Computed values

Pb<sub>4</sub>SnSeTe<sub>4</sub> (11-20) (R3m), 6.9 Å film by PBE → IP 4.54 eV